| Crystal | Space group | Method | Bulk modulus B [GPa] |
|---|---|---|---|
| PdY<sub>3</sub> | Pnma | r2SCAN meta-GGA | 54 |
| Br<sub>6</sub>Cu<sub>2</sub>Sn | P2<sub>1</sub>/c | r2SCAN+rVV10 | 16 |
| KYCu2O4 | P4/mmm | r2SCAN meta-GGA | 99 |
| AgC3ON3 | Pbca | r2SCAN+rVV10 | 24 |
| Pd3Tl2P | Cmcm | r2SCAN meta-GGA | 102 |
| GaMn<sub>16</sub>Rh<sub>15</sub>Si<sub>16</sub> | Cm | r2SCAN meta-GGA | 147 |
| AgAlTeSe | I212121 | r2SCAN+rVV10 | 53 |
| EuPd3O4 | Pm-3n | r2SCAN meta-GGA | 183 |
| SrSnSb2 | R-3m | r2SCAN+rVV10 | 45 |
| PtSbS | P213 | r2SCAN+rVV10 | 116 |
| Ac<sub>3</sub>Pt<sub>5</sub> | P-62m | r2SCAN meta-GGA | 104 |
| B<sub>2</sub>Rh<sub>5</sub>ZnZr<sub>2</sub> | P4/mbm | r2SCAN meta-GGA | 221 |
| C<sub>2</sub>GaMoNb<sub>2</sub> | P6<sub>3</sub>/mmc | r2SCAN meta-GGA | 218 |
| N<sub>2</sub>WY | P-1 | r2SCAN meta-GGA | 236 |
| O<sub>6</sub>Sr<sub>5</sub>Y | C2/m | r2SCAN meta-GGA | 102 |
| Co<sub>5</sub>Mn | P-3m1 | r2SCAN meta-GGA | 187 |